Calculated properties

r2SCAN meta-GGA gives Tl2Ba2O5 in #62 an O2 release energy of 2.83 eV per molecule and a weight fraction released as O2 in the first step of 4.2 %.
r2SCAN meta-GGA predicts that BaPtO3 in #186 has an O2 release energy of 2.28 eV per molecule and a weight fraction released as O2 in the first step of 3.2 %.
r2SCAN meta-GGA gives Na3SrBiO5 in #2 (remark: the crystal is unstable) an O2 release energy of 2.36 eV per molecule.
r2SCAN meta-GGA predicts that cubic double perovskite Ba2ScOsO6 has an O2 release energy of 5.54 eV per molecule and a weight fraction released as O2 in the first step of 6.6 %.
r2SCAN meta-GGA gives Sr2RhO4 in Cmce an O2 release energy of 3.30 eV per molecule and a weight fraction released as O2 in the first step of 1.6 %.
a search for the first decomposition (r2SCAN+U), in part estimated by learned potentials predicts that Ba3Mn2O8 in R-3m (remark: the crystal is unstable) has an O2 release energy of 0.73 eV per molecule.
r2SCAN meta-GGA predicts that Sr2LuBiO6 in P21/c has an O2 release energy of 2.94 eV per molecule and a weight fraction released as O2 in the first step of 2.4 %.
r2SCAN meta-GGA predicts that NaRa2OsO6 in #225 has an O2 release energy of 5.40 eV per molecule and a weight fraction released as O2 in the first step of 7.4 %.
r2SCAN meta-GGA predicts that K2PbO3 in #62 (remark: the crystal is unstable) has an O2 release energy of 2.15 eV per molecule.
r2SCAN meta-GGA predicts that KLi3PbO4 in P-1 has an O2 release energy of 2.48 eV per molecule and a weight fraction released as O2 in the first step of 2.2 %.
r2SCAN+U gives Ra3CoO5 in R3c (remark: the crystal is unstable) an O2 release energy of 3.63 eV per molecule.
r2SCAN meta-GGA gives Cs2Na3TlO4 in #72 (remark: the crystal is unstable) an O2 release energy of 3.09 eV per molecule.
r2SCAN meta-GGA gives KRa2IO6 in C2/m an O2 release energy of 2.71 eV per molecule and a weight fraction released as O2 in the first step of 9.0 %.
r2SCAN meta-GGA gives RbNaO2 in Pmmn (remark: the crystal is unstable) an O2 release energy of 1.16 eV per molecule.
r2SCAN meta-GGA gives K3OsO5 in #152 (remark: the crystal is unstable) an O2 release energy of 3.81 eV per molecule.
r2SCAN+U predicts that BaNd2FeO5 in I4/mcm (remark: the crystal is unstable) has an O2 release energy of 6.22 eV per molecule.